{"compound": "Se at the site of a nitrogen dangling bond with three Ga neighbours, near the interface of SiO2 grown on the polar faces of Al0.25Ga0.75N", "system": "1.1 Å into the Al0.25Ga0.75N from interface 2, the N face, (000-1), of Al0.25Ga0.75N against SiO2", "method": "HSE", "remark": "one site in one model; the defect moves or rebonds away from this site; this method missed its lab check", "+2/0 CTL relative to the Al0.25Ga0.75N VBM [eV]": 1.32}
{"compound": "nitrogen vacancy near the Al2O3/Al0.25Ga0.75N(0001) interface", "system": "0.9 Å into the Al0.25Ga0.75N from interface 2, the N face, (000-1), of Al0.25Ga0.75N against Al2O3, at a site bonded to 1 Al + 3 Ga", "method": "TASK", "remark": "one site in one model; a metastable level in HSE06; the defect moves or rebonds away from this site; includes a wider rearrangement of the stack; not converged with the cell's size; the same calculation in HSE06 missed its lab check", "+3/+2 CTL relative to the Al0.25Ga0.75N VBM [eV]": 0.51}